Relaxed structures from a DFT study of these cases:
- an O vacancy with added 2 H near the interface of SiO2 on Si0.5Ge0.5(001) strained to Si
- an O vacancy near the interface of SiO2 on Si0.5Ge0.5(001) strained to Si

They can include metastable forms and reference structures, such as a clean host or a free molecule. Learned potentials proposed many of the starting structures, and made any amorphous part.

A periodic cell (Ge44H8O68Si89), relaxed in r2SCAN:
209
Lattice="10.8886 0 0 0 10.8886 0 0.5626 0.159 30.5215" pbc="T T T"
O 2.88 8.139 0.128
O 8.393 2.65 0.247
Si 4.415 4.13 0.632
Si 1.708 7.065 0.586
Si 3.952 9.301 0.622
Si 1.335 1.221 0.706
Si 9.155 9.088 0.744
Si 7.297 1.526 0.761
Si 9.464 3.764 0.834
Si 7.519 7.332 0.758
Si 2.817 5.377 1.869
Ge 5.637 8.21 1.94
Ge 5.736 2.781 2.05
Si 8.332 5.478 1.993
Ge 0.156 8.213 1.961
Si 2.826 10.856 2.002
Si 8.294 10.804 2.115
Ge 0.121 2.614 2.173
Ge 4.223 6.745 3.308
Ge 4.232 1.369 3.359
Si 1.55 4.063 3.394
Ge 9.73 6.774 3.429
Si 1.506 9.532 3.433
Si 7.039 4.142 3.472
Si 6.894 9.535 3.483
Ge 9.636 1.246 3.559
Si 2.894 8.155 4.746
Si 2.904 2.747 4.791
Ge 5.575 5.415 4.835
Si 8.323 8.175 4.795
Si 8.338 2.746 4.857
Ge 0.189 5.377 4.852
Ge 0.161 10.79 4.933
Ge 5.547 10.879 4.871
Ge 1.566 1.365 6.229
Ge 6.979 1.376 6.249
Si 4.213 4.063 6.241
Ge 1.588 6.794 6.22
Ge 6.992 6.808 6.226
Si 4.173 9.491 6.222
Si 9.682 4.048 6.26
Si 9.627 9.466 6.279
Si 2.891 5.401 7.65
Si 8.319 5.391 7.622
Ge 0.166 8.147 7.645
Ge 5.596 8.197 7.64
Si 2.856 10.833 7.63
Ge 0.178 2.727 7.672
Ge 5.6 2.75 7.663
Si 8.303 10.851 7.65
Ge 4.199 1.33 9.024
Ge 9.671 6.742 9.039
Si 1.526 9.508 9.05
Ge 9.649 1.334 9.071
Si 1.571 4.059 9.065
Si 7 4.08 9.059
Ge 4.224 6.793 9.068
Si 6.965 9.533 9.065
Si 8.326 8.155 10.398
Si 2.905 2.712 10.458
Si 8.323 2.748 10.475
Ge 5.625 5.401 10.477
Ge 11.063 5.366 10.467
Si 2.869 8.192 10.46
Ge 11.037 10.821 10.478
Ge 5.562 10.865 10.47
Si 9.623 9.458 11.831
Ge 1.575 1.317 11.866
Ge 6.931 1.396 11.872
Si 4.237 4.054 11.867
Si 9.688 4.052 11.892
Ge 1.557 6.774 11.868
Ge 7.035 6.803 11.867
Si 4.168 9.547 11.886
Ge 5.598 8.207 13.206
Si 8.237 10.793 13.164
Ge 11.084 2.693 13.267
Si 2.928 5.391 13.262
Si 8.396 5.438 13.29
Ge 10.99 8.117 13.252
Ge 5.576 2.781 13.372
Si 2.842 10.84 13.367
Ge 9.646 1.187 14.512
Si 1.594 4.052 14.647
Ge 4.307 6.796 14.649
Si 6.924 9.529 14.647
Si 7.08 4.135 14.693
Si 1.484 9.371 14.677
Ge 4.152 1.397 14.808
Ge 9.69 6.781 14.823
Si 8.427 2.669 15.903
Si 10.946 10.692 15.955
Ge 0.322 5.374 16.139
Ge 5.899 5.638 16.138
Si 2.836 8.017 16.068
Si 8.299 8.296 16.088
Ge 5.586 10.866 16.117
Si 3.061 3.036 16.207
O 1.106 0.907 16.572
Si 10.097 3.607 17.246
Si 3.991 4.913 17.176
Si 7.216 1.259 17.282
Si 3.964 9.594 17.342
Si 9.332 9.876 17.461
Si 1.813 6.533 17.629
Si 0.85 2.024 17.716
O 2.357 2.664 17.72
Ge 6.928 7.239 17.723
O 8.303 0.2 17.905
H 3.03 10.548 18.003
O 0.748 7.704 18.251
O 6.555 2.18 18.485
H 9.62 3.977 18.596
O 4.739 4.16 18.804
Si 5.329 8.58 18.876
O 9.624 9.149 18.913
O 0.384 1.213 19.044
H 2.051 5.877 18.96
Si 6.247 3.497 19.327
O 7.431 4.577 19.302
H 4.028 3.932 19.433
O 9.57 6.481 19.419
Si 10.492 7.84 19.355
Si 7.985 6.114 19.595
O 5.963 9.849 19.735
O 4.76 7.538 20.035
Si 10.966 1.234 20.623
O 5.874 3.107 20.828
O 11.092 8.158 20.837
O 9.375 1.183 20.989
O 0.719 2.603 21.174
O 7.75 6.318 21.207
Si 5.675 10.406 21.228
O 4.676 0.792 21.286
O 0.745 10.782 21.254
O 3.326 3.035 21.35
Si 4.586 7.678 21.646
Si 4.748 2.346 21.708
Si 10.972 9.42 21.842
O 7.073 10.91 21.84
O 1.632 4.958 21.919
Si 1.858 3.344 22.026
O 3.065 7.268 22.011
Si 8.64 0.239 22.099
O 4.962 9.206 22.061
O 9.39 9.694 22.107
O 5.549 6.679 22.465
Si 7.048 6.114 22.657
Si 2.366 6.07 22.843
O 7.014 4.549 23.107
O 5.205 2.568 23.238
O 0.819 9.111 23.237
O 8.793 0.932 23.544
O 1.751 2.742 23.515
O 3.52 5.24 23.617
O 7.755 6.953 23.849
O 1.371 6.667 23.957
Si 6.235 3.507 24.082
H 2.144 3.191 24.271
Si 0.695 8.053 24.446
O 10.051 7.748 24.767
O 7.23 2.539 24.898
Si 8.124 1.19 24.984
O 5.388 4.364 25.162
Si 3.96 5.109 25.159
Si 8.612 7.21 25.2
O 7.213 10.791 25.408
O 2.792 4.178 25.802
O 4.066 6.563 25.835
O 1.405 8.638 25.755
O 9.34 1.438 26.017
O 8.754 5.805 26.011
O 7.969 8.352 26.161
O 5.453 8.827 26.204
Si 6.901 9.547 26.413
H 2.857 10.611 26.38
O 0.792 2.669 26.648
Si 4.566 7.661 26.92
Si 2.169 9.44 26.933
Si 10.186 2.227 27.14
Si 2.068 3.548 27.108
O 9.396 3.607 27.482
Si 9.003 5.186 27.491
O 3.268 8.397 27.553
O 3.155 2.61 27.844
O 5.313 4.16 27.915
O 6.942 10.17 27.913
O 5.439 6.842 28.021
O 1.1 9.939 28.042
O 1.653 4.77 28.067
O 5.421 1.453 28.245
O 10.218 6.031 28.187
O 7.632 5.353 28.323
O 10.376 1.178 28.367
Si 4.607 2.822 28.521
Si 6.049 5.451 28.597
Si 6.188 0.227 28.993
Si 0.614 5.523 29.049
Si 11.04 10.755 29.071
O 9.929 9.741 29.686
O 1.437 6.71 29.775
H 7.781 7.262 29.848
O 5.122 10.205 29.811
O 7.275 0.906 29.969
O 4.464 3.121 30.106
O 10.937 4.452 30.108
H 2.473 2.284 30.234
O 5.781 5.378 30.2
O 0.985 0.319 30.373

A periodic cell (Ge44H8O68Si89, charge +2), relaxed in r2SCAN:
209
Lattice="10.8886 0 0 0 10.8886 0 0.5626 0.159 30.5215" pbc="T T T"
O 2.854 8.163 0.143
O 8.375 2.664 0.254
Si 4.39 4.138 0.59
Si 1.687 7.078 0.56
Si 3.931 9.325 0.605
Si 1.307 1.226 0.671
Si 7.281 1.532 0.737
Si 7.487 7.339 0.734
Si 9.128 9.098 0.712
Si 9.451 3.781 0.815
Si 2.805 5.394 1.862
Ge 0.125 8.226 1.947
Ge 5.616 8.226 1.931
Ge 5.706 2.789 2.028
Si 8.305 5.493 1.983
Si 2.805 10.881 1.993
Si 8.285 10.816 2.111
Ge 0.115 2.63 2.158
Ge 4.212 1.388 3.343
Ge 4.202 6.768 3.288
Si 1.531 4.083 3.375
Si 7.008 4.152 3.44
Ge 9.706 6.79 3.409
Si 1.482 9.549 3.399
Ge 9.625 1.271 3.535
Si 6.877 9.55 3.465
Si 2.87 8.178 4.746
Si 2.883 2.766 4.793
Ge 0.169 5.398 4.843
Ge 5.558 5.44 4.826
Si 8.303 8.19 4.798
Si 8.312 2.766 4.854
Ge 0.146 10.806 4.924
Ge 5.53 10.901 4.864
Ge 1.544 1.378 6.215
Ge 6.957 1.393 6.239
Si 4.195 4.092 6.221
Si 9.661 4.074 6.242
Ge 1.558 6.817 6.204
Ge 6.97 6.821 6.216
Si 4.154 9.518 6.206
Si 9.612 9.489 6.26
Si 2.867 5.43 7.649
Si 8.303 5.412 7.636
Ge 5.569 8.216 7.64
Si 2.845 10.86 7.645
Ge 0.151 2.744 7.671
Ge 5.582 2.78 7.668
Ge 0.148 8.173 7.657
Si 8.291 10.87 7.653
Ge 4.181 1.371 9.024
Si 1.543 4.086 9.045
Ge 9.643 6.777 9.04
Si 6.947 9.551 9.047
Ge 9.632 1.354 9.066
Si 6.984 4.099 9.065
Ge 4.196 6.818 9.056
Si 1.511 9.536 9.052
Si 8.287 8.178 10.423
Si 8.301 2.749 10.5
Si 2.882 2.762 10.471
Ge 5.594 5.431 10.487
Ge 11.033 5.389 10.471
Si 2.858 8.22 10.48
Ge 5.565 10.905 10.466
Ge 11.029 10.86 10.502
Ge 1.542 6.783 11.85
Si 9.591 9.5 11.825
Ge 1.563 1.379 11.873
Ge 6.909 1.409 11.909
Si 4.227 4.079 11.884
Si 9.668 4.06 11.891
Ge 6.979 6.827 11.883
Si 4.186 9.589 11.866
Ge 10.956 8.128 13.214
Si 8.226 10.814 13.223
Ge 11.077 2.74 13.325
Si 2.918 5.43 13.28
Si 8.299 5.385 13.279
Ge 5.585 8.271 13.263
Si 2.903 10.931 13.341
Ge 5.55 2.799 13.426
Si 1.482 9.484 14.504
Ge 9.592 1.273 14.555
Si 1.619 4.106 14.693
Ge 9.589 6.767 14.687
Ge 4.237 6.878 14.662
Si 6.921 9.565 14.741
Si 6.998 4.155 14.796
Ge 4.173 1.419 14.907
Si 10.975 10.722 15.846
Ge 11.046 5.406 16.031
Si 2.777 8.235 15.968
Si 8.339 2.644 16.055
Si 8.276 8.177 16.083
Ge 5.766 5.743 16.162
Si 3.027 3.049 16.328
Ge 5.643 10.921 16.294
O 1.096 0.892 16.58
Si 10.083 3.623 17.242
Si 1.694 6.652 17.289
Si 9.551 9.629 17.329
Si 4 9.581 17.409
Si 4.568 4.315 17.511
H 2.785 5.675 17.495
Si 7.443 1.076 17.585
Si 0.777 1.991 17.735
O 2.253 2.68 17.768
Ge 7.005 7.111 17.808
O 8.515 10.773 17.857
O 5.808 3.352 18.003
H 3.098 10.506 18.152
H 9.746 4.058 18.605
O 10.123 8.874 18.656
H 3.992 4.839 18.77
O 1.187 7.117 18.765
Si 5.397 8.501 18.904
O 11.16 1.181 19.032
O 7.313 1.738 19.083
Si 6.658 3.194 19.371
O 9.665 6.382 19.526
Si 10.724 7.617 19.491
O 7.744 4.387 19.552
Si 8.098 5.971 19.71
O 6.016 9.799 19.715
O 4.783 7.488 20.038
Si 10.916 1.226 20.636
O 5.703 3.209 20.651
O 9.341 1.158 21.029
O 11.132 8.125 20.962
O 4.715 0.813 21.142
O 0.652 2.619 21.124
O 7.747 6.377 21.245
Si 5.673 10.405 21.192
O 0.727 10.779 21.248
O 3.226 2.943 21.464
Si 4.709 2.364 21.61
Si 4.563 7.678 21.645
O 1.589 4.975 21.869
Si 10.975 9.436 21.9
O 7.052 10.86 21.875
Si 1.764 3.353 22.031
O 3.039 7.271 21.98
O 4.9 9.227 22.003
Si 8.615 0.203 22.129
O 9.38 9.665 22.103
O 5.53 6.714 22.499
Si 7.023 6.137 22.684
Si 2.328 6.073 22.802
O 5.277 2.535 23.117
O 7.006 4.564 23.088
O 0.805 9.179 23.313
O 1.498 2.829 23.532
O 8.791 0.882 23.575
O 3.475 5.235 23.581
O 1.349 6.689 23.922
O 7.718 6.967 23.885
Si 6.226 3.485 24.024
H 1.954 3.233 24.277
Si 0.679 8.054 24.463
O 10.034 7.737 24.769
O 7.222 2.539 24.872
Si 8.1 1.186 24.991
O 5.338 4.305 25.104
Si 3.934 5.093 25.112
Si 8.598 7.214 25.216
O 7.181 10.8 25.431
O 2.757 4.192 25.785
O 4.078 6.538 25.811
O 1.374 8.586 25.805
O 9.304 1.437 26.044
O 8.732 5.804 26.025
O 7.971 8.357 26.188
O 5.445 8.816 26.187
Si 6.887 9.54 26.41
H 2.842 10.581 26.364
O 0.776 2.664 26.642
Si 4.563 7.642 26.891
Si 2.168 9.413 26.938
Si 10.174 2.227 27.137
Si 2.053 3.547 27.083
O 9.399 3.61 27.51
Si 8.995 5.184 27.493
O 3.276 8.374 27.555
O 3.146 2.609 27.818
O 5.317 4.16 27.903
O 6.919 10.149 27.925
O 5.444 6.841 28.006
O 1.647 4.755 28.073
O 1.129 9.931 28.079
O 5.419 1.464 28.243
O 10.207 6.039 28.192
O 10.383 1.182 28.375
O 7.637 5.347 28.355
Si 4.593 2.828 28.49
Si 6.048 5.454 28.576
Si 6.176 0.23 28.973
Si 0.608 5.526 29.027
Si 11.035 10.751 29.058
O 9.909 9.736 29.667
O 1.431 6.717 29.762
H 7.744 7.265 29.829
O 5.099 10.234 29.814
O 7.266 0.897 29.968
O 4.425 3.131 30.085
O 10.938 4.477 30.121
H 2.432 2.269 30.176
O 5.762 5.389 30.188
O 0.933 0.301 30.41

A periodic cell (Ge44H8O68Si89, charge +2), relaxed in r2SCAN:
209
Lattice="10.8886 0 0 0 10.8886 0 0.5626 0.159 30.5215" pbc="T T T"
O 2.854 8.162 0.138
O 8.375 2.667 0.256
Si 4.391 4.146 0.598
Si 1.684 7.082 0.558
Si 3.933 9.322 0.598
Si 1.305 1.222 0.669
Si 7.281 1.536 0.738
Si 7.489 7.335 0.728
Si 9.125 9.097 0.708
Si 9.452 3.781 0.816
Si 2.802 5.397 1.861
Ge 0.123 8.229 1.945
Ge 5.618 8.221 1.923
Ge 5.708 2.792 2.028
Si 8.307 5.492 1.981
Si 2.808 10.878 1.985
Si 8.285 10.814 2.108
Ge 0.12 2.63 2.154
Ge 4.216 1.383 3.334
Ge 4.207 6.764 3.282
Si 1.535 4.079 3.371
Si 7.015 4.149 3.436
Ge 9.71 6.787 3.405
Si 1.487 9.546 3.393
Ge 9.631 1.266 3.527
Si 6.878 9.544 3.457
Si 2.874 8.172 4.738
Si 2.887 2.758 4.784
Si 8.319 2.761 4.846
Ge 0.173 5.392 4.837
Ge 5.564 5.435 4.818
Si 8.305 8.184 4.79
Ge 0.15 10.802 4.917
Ge 5.532 10.894 4.854
Ge 1.55 1.37 6.207
Ge 6.962 1.384 6.223
Si 4.206 4.078 6.207
Si 9.668 4.065 6.234
Ge 1.567 6.807 6.193
Ge 6.976 6.814 6.209
Si 4.16 9.509 6.197
Si 9.616 9.482 6.249
Si 2.882 5.416 7.631
Si 8.309 5.402 7.625
Ge 0.153 8.162 7.64
Ge 5.574 8.206 7.632
Si 2.849 10.848 7.634
Si 8.293 10.864 7.638
Ge 0.158 2.735 7.663
Ge 5.589 2.765 7.655
Ge 4.192 1.351 9.01
Si 1.565 4.072 9.026
Si 6.99 4.085 9.049
Ge 4.206 6.798 9.043
Ge 9.655 6.764 9.024
Si 1.514 9.522 9.036
Si 6.953 9.546 9.032
Ge 9.633 1.345 9.052
Ge 11.063 5.382 10.443
Si 8.299 8.173 10.397
Si 2.894 2.739 10.454
Si 8.306 2.742 10.487
Ge 5.608 5.413 10.476
Si 2.858 8.195 10.457
Ge 11.025 10.842 10.48
Ge 5.567 10.885 10.461
Ge 1.567 1.349 11.844
Si 4.187 9.544 11.845
Si 9.598 9.48 11.814
Ge 6.914 1.398 11.895
Si 4.235 4.059 11.865
Si 9.703 4.054 11.851
Ge 1.544 6.779 11.851
Ge 7.002 6.82 11.854
Si 8.381 5.423 13.226
Ge 10.958 8.122 13.228
Ge 5.584 8.224 13.245
Si 8.226 10.793 13.198
Ge 11.086 2.717 13.288
Si 2.921 5.407 13.258
Si 2.875 10.865 13.303
Ge 5.558 2.789 13.412
Ge 9.618 1.237 14.515
Si 1.475 9.447 14.557
Si 1.597 4.102 14.663
Si 7.088 4.179 14.681
Ge 4.252 6.819 14.662
Ge 9.617 6.781 14.745
Si 6.915 9.534 14.702
Ge 4.122 1.361 14.819
Si 10.956 10.72 15.887
Si 8.38 2.66 15.959
Si 2.795 8.159 15.986
Ge 11.098 5.401 16.082
Ge 5.862 5.711 16.104
Si 8.253 8.209 16.119
Si 2.978 2.986 16.244
Ge 5.611 10.894 16.203
O 1.071 0.928 16.577
H 5.835 2.77 16.65
Si 4.918 3.867 17.094
Si 10.06 3.626 17.246
Si 1.753 6.616 17.402
Si 3.983 9.588 17.373
Si 9.448 9.736 17.394
Si 7.331 1.179 17.453
Si 0.778 2.022 17.747
O 2.252 2.728 17.726
H 2.83 5.685 17.84
Ge 6.946 7.133 17.83
O 8.425 10.921 17.887
H 3.057 10.537 18.055
H 9.619 4.053 18.581
O 5.137 3.928 18.714
O 1.088 7.268 18.737
O 9.966 8.975 18.745
O 6.938 1.968 18.826
Si 5.33 8.537 18.922
O 11.21 1.188 19.047
Si 6.429 3.348 19.514
O 7.636 4.438 19.546
O 9.61 6.424 19.513
Si 10.629 7.696 19.506
Si 8.046 6.005 19.735
O 5.92 9.841 19.741
O 4.726 7.512 20.05
Si 10.945 1.235 20.647
O 9.357 1.182 21.006
O 5.918 3.053 20.991
O 11.047 8.156 20.991
O 0.71 2.613 21.138
O 4.659 0.77 21.347
O 7.759 6.358 21.297
Si 5.655 10.392 21.256
O 0.734 10.786 21.274
O 3.297 2.976 21.534
Si 4.555 7.653 21.668
Si 4.733 2.321 21.812
O 7.069 10.871 21.837
O 1.607 4.97 21.888
Si 10.966 9.462 21.948
O 3.025 7.282 22.02
Si 8.611 0.274 22.138
Si 1.807 3.352 22.059
O 4.964 9.171 22.074
O 9.392 9.748 22.216
O 5.502 6.63 22.471
Si 7.004 6.105 22.721
Si 2.323 6.071 22.832
O 7.002 4.543 23.171
O 0.831 9.171 23.337
O 5.202 2.52 23.351
O 8.712 1.036 23.551
O 1.519 2.824 23.555
O 3.471 5.246 23.62
O 1.325 6.67 23.945
O 7.655 6.979 23.916
Si 6.212 3.51 24.153
H 1.984 3.216 24.302
Si 0.661 8.041 24.479
O 10.002 7.743 24.73
Si 8.089 1.226 25.019
O 7.206 2.583 25.026
O 5.353 4.407 25.194
Si 3.919 5.133 25.156
Si 8.578 7.222 25.219
O 7.2 10.802 25.415
O 2.759 4.197 25.81
O 4.013 6.589 25.839
O 1.327 8.546 25.847
O 9.328 1.423 26.043
O 8.732 5.811 26.023
O 7.974 8.366 26.205
O 5.449 8.832 26.191
H 2.777 10.583 26.297
Si 6.893 9.554 26.407
O 0.772 2.672 26.659
Si 4.549 7.679 26.907
Si 2.138 9.426 26.93
Si 10.168 2.233 27.146
Si 2.048 3.553 27.102
O 9.382 3.612 27.506
Si 8.982 5.188 27.491
O 3.277 8.437 27.571
O 3.134 2.609 27.839
O 5.294 4.172 27.923
O 6.924 10.174 27.916
O 5.424 6.857 28.014
O 1.644 4.766 28.085
O 1.118 9.964 28.077
O 10.193 6.039 28.196
O 5.412 1.475 28.254
O 7.619 5.357 28.345
O 10.366 1.201 28.396
Si 4.581 2.835 28.507
Si 6.032 5.468 28.579
Si 6.174 0.239 28.974
Si 0.598 5.535 29.03
Si 11.02 10.764 29.066
O 9.899 9.738 29.663
O 1.418 6.729 29.762
H 7.752 7.258 29.823
O 5.105 10.229 29.808
O 7.264 0.901 29.97
O 4.417 3.136 30.103
O 10.936 4.481 30.123
H 2.428 2.253 30.163
O 5.757 5.4 30.195
O 0.915 0.3 30.424

A periodic cell (Ge44H8O68Si89, charge +1, net moment 1 μB), relaxed in r2SCAN:
209
Lattice="10.8886 0 0 0 10.8886 0 0.5626 0.159 30.5215" pbc="T T T"
O 2.857 8.158 0.136
O 8.375 2.665 0.253
Si 4.39 4.146 0.616
Si 1.685 7.082 0.572
Si 3.931 9.319 0.611
Si 1.307 1.228 0.686
Si 7.279 1.538 0.75
Si 7.491 7.34 0.74
Si 9.127 9.098 0.724
Si 9.448 3.779 0.826
Si 2.798 5.395 1.865
Ge 5.617 8.223 1.929
Ge 5.711 2.794 2.037
Si 8.308 5.492 1.983
Ge 0.128 8.229 1.95
Si 2.806 10.876 1.991
Si 8.28 10.815 2.11
Ge 0.112 2.63 2.163
Ge 4.214 1.382 3.343
Ge 4.205 6.763 3.292
Si 1.533 4.079 3.381
Si 7.018 4.153 3.45
Ge 9.709 6.787 3.412
Si 1.486 9.547 3.407
Ge 9.625 1.262 3.539
Si 6.876 9.546 3.467
Si 2.874 8.172 4.736
Si 2.887 2.759 4.783
Si 8.32 2.761 4.845
Ge 0.17 5.393 4.84
Ge 5.561 5.433 4.82
Si 8.304 8.185 4.788
Ge 0.148 10.803 4.92
Ge 5.529 10.894 4.858
Ge 1.548 1.375 6.213
Ge 6.961 1.388 6.228
Si 4.203 4.077 6.215
Si 9.665 4.064 6.241
Ge 1.566 6.81 6.198
Ge 6.974 6.817 6.213
Si 4.155 9.507 6.204
Si 9.613 9.48 6.255
Si 2.878 5.416 7.624
Si 8.305 5.403 7.619
Ge 0.15 8.164 7.637
Ge 5.574 8.209 7.629
Si 2.844 10.849 7.627
Si 8.291 10.864 7.632
Ge 0.158 2.738 7.661
Ge 5.588 2.766 7.653
Ge 4.189 1.349 9.01
Si 1.563 4.075 9.028
Ge 4.203 6.798 9.042
Ge 9.652 6.763 9.023
Si 1.511 9.525 9.037
Si 6.952 9.549 9.034
Ge 9.63 1.344 9.052
Si 6.989 4.087 9.051
Si 2.893 2.74 10.443
Ge 11.059 5.383 10.435
Si 2.857 8.197 10.444
Si 8.299 8.174 10.387
Si 8.306 2.744 10.478
Ge 5.603 5.414 10.466
Ge 11.021 10.844 10.472
Ge 5.564 10.885 10.454
Ge 1.565 1.353 11.839
Si 9.701 4.056 11.848
Ge 1.54 6.784 11.843
Ge 7 6.823 11.847
Si 4.184 9.543 11.841
Si 9.594 9.482 11.81
Ge 6.912 1.399 11.89
Si 4.231 4.061 11.861
Si 2.916 5.411 13.242
Si 8.378 5.425 13.21
Ge 10.957 8.126 13.215
Ge 5.583 8.224 13.23
Si 8.222 10.795 13.189
Ge 11.085 2.721 13.274
Si 2.872 10.865 13.287
Ge 5.555 2.792 13.399
Ge 9.618 1.238 14.506
Si 1.471 9.451 14.549
Ge 4.249 6.82 14.65
Si 1.595 4.107 14.653
Si 7.086 4.183 14.669
Ge 9.613 6.784 14.732
Si 6.91 9.534 14.694
Ge 4.119 1.362 14.81
Si 8.374 2.662 15.942
Si 10.952 10.722 15.874
Si 2.793 8.162 15.971
Ge 11.093 5.405 16.064
Ge 5.856 5.709 16.089
Si 8.25 8.21 16.103
Si 2.975 2.986 16.226
Ge 5.607 10.896 16.19
O 1.069 0.919 16.583
H 5.835 2.77 16.646
Si 4.913 3.867 17.078
Si 10.056 3.628 17.228
Si 7.327 1.181 17.437
Si 1.747 6.619 17.382
Si 3.98 9.587 17.366
Si 9.442 9.738 17.376
Si 0.774 2.03 17.734
O 2.25 2.733 17.714
H 2.822 5.689 17.826
Ge 6.94 7.136 17.815
O 8.421 10.924 17.878
H 3.054 10.534 18.052
H 9.615 4.055 18.564
O 5.132 3.927 18.703
O 1.084 7.267 18.724
O 9.961 8.979 18.733
O 6.939 1.969 18.818
Si 5.328 8.537 18.911
O 11.209 1.21 19.048
Si 6.427 3.35 19.498
O 7.632 4.442 19.54
O 9.605 6.429 19.509
Si 10.625 7.7 19.487
Si 8.038 6.012 19.718
O 5.922 9.839 19.738
O 4.732 7.516 20.053
Si 10.941 1.246 20.642
O 9.353 1.194 21.008
O 5.917 3.058 20.979
O 11.048 8.16 20.974
O 0.706 2.618 21.153
Si 5.652 10.398 21.246
O 4.654 0.775 21.336
O 7.753 6.36 21.287
O 0.726 10.792 21.267
O 3.296 2.983 21.53
Si 4.56 7.661 21.667
Si 4.734 2.327 21.799
O 7.061 10.886 21.835
O 1.608 4.976 21.895
Si 10.957 9.464 21.929
O 3.03 7.288 22.025
Si 8.607 0.277 22.131
Si 1.809 3.358 22.063
O 4.962 9.182 22.074
O 9.381 9.746 22.193
O 5.507 6.647 22.483
Si 7.01 6.112 22.714
Si 2.325 6.079 22.836
O 7 4.55 23.167
O 5.202 2.524 23.34
O 0.816 9.176 23.323
O 8.717 1.02 23.553
O 1.532 2.83 23.562
O 3.47 5.252 23.628
O 1.323 6.681 23.944
O 7.677 6.978 23.908
Si 6.211 3.512 24.145
H 1.993 3.227 24.308
Si 0.663 8.055 24.475
O 10.009 7.756 24.753
Si 8.089 1.224 25.019
O 7.208 2.583 25.012
O 5.353 4.403 25.191
Si 3.919 5.133 25.163
Si 8.581 7.225 25.224
O 7.196 10.806 25.42
O 2.76 4.197 25.815
O 4.016 6.588 25.846
O 1.349 8.575 25.827
O 9.327 1.429 26.041
O 8.733 5.817 26.028
O 7.965 8.369 26.202
O 5.442 8.835 26.2
H 2.796 10.597 26.326
Si 6.887 9.559 26.416
O 0.771 2.675 26.663
Si 4.547 7.679 26.918
Si 2.143 9.436 26.939
Si 2.046 3.557 27.111
Si 10.167 2.235 27.15
O 9.379 3.614 27.502
Si 8.981 5.191 27.499
O 3.27 8.433 27.575
O 3.133 2.614 27.846
O 5.291 4.173 27.925
O 6.92 10.178 27.922
O 5.424 6.856 28.019
O 1.639 4.774 28.084
O 1.106 9.964 28.072
O 10.193 6.04 28.201
O 5.405 1.472 28.254
O 7.615 5.357 28.345
O 10.362 1.199 28.393
Si 4.582 2.835 28.518
Si 6.03 5.466 28.591
Si 6.169 0.241 28.986
Si 0.596 5.535 29.044
Si 11.018 10.765 29.075
O 9.9 9.741 29.673
O 1.416 6.729 29.771
H 7.753 7.268 29.833
O 5.101 10.228 29.813
O 7.259 0.91 29.973
O 4.425 3.135 30.109
O 10.931 4.473 30.122
H 2.43 2.267 30.185
O 5.755 5.398 30.201
O 0.927 0.31 30.415
